| Crystal | Space group | System | experiment | Functional | Result |
|---|---|---|---|---|---|
| orthorhombic YbI₂ | Cmce | - | - | PBE | volume per atom 46.9 Å³ per atom |
| rhombohedral Au₃SI | R3m | - | - | rev-vdW-DF2 | formation enthalpy 0.07 eV/atom |
| LaPtBr | P21/c | - | - | PBE | formation enthalpy -1.44 eV/atom |
| trigonal YGaI | P3̄m1 | - | - | r²SCAN+rVV10 | volume per atom 28.6 Å³ per atom |
| tetragonal Ca₂BiH | P4/nmm | - | - | r²SCAN+rVV10 | formation enthalpy -0.96 eV/atom |
| triclinic S₃O₄Cl₄ | P1 | - | - | r²SCAN+D3 | volume per atom 23.5 Å³ per atom |
| monoclinic Ag₂CuSbS₃ | Cc | - | - | r²SCAN+rVV10 | magnetic moment per atom 0.00 μB/atom |
| Li5Ni2NbO8 | P2 | - | - | r2SCAN | maximum on-site magnetic moment 1.61 μ_B; saturation magnetization 0.00 T; energy of the lowest non-ferromagnetic order relative to the ferromagnetic state -4 meV per magnetic atom |
| rhombohedral MnCO₃ | R32 | - | MnCO3 (rhodochrosite, R-3c): density = 3.67 g/cm³ | r²SCAN+U | mass per unit volume 3.61 g/cm^3 |
| rhombohedral GeSbAsTe | R3m | - | - | vdW-DF3-opt2 | volume per atom 27.9 Å³ per atom |
| hexagonal Nb₂SnB | P6₃/mmc | - | - | r2SCAN | formation enthalpy -0.48 eV/atom |
| trigonal ThCu₂P₂ | P3̄m1 | - | - | r2SCAN | formation enthalpy -0.88 eV/atom |
| rock-salt LiBr | Fm3̄m | no spin | LiBr (Fm-3m): cohesive energy = 3.25 eV per atom (from formation heats); LiBr (NaCl structure, Fm-3m): density = 3.464 g/cm³ | r2SCAN | mass per unit volume 3.50 g/cm^3; E_coh 3.19 eV/atom |
| tetragonal Mo₂NF₅ | P4/mmm | - | - | r2SCAN | formation enthalpy -2.27 eV/atom |
| YAuSb | P63/mmc | - | - | r2SCAN | volume per atom 24.6 Å³ per atom |
| tetragonal Pt₃Ga | I4̄ | - | - | r2SCAN | mass per unit volume 17.80 g/cm^3; decomposition energy (negative if stable) 146 meV atom⁻¹; E_coh 5.30 eV/atom; density of states at the Fermi level 0.44 per eV per atom |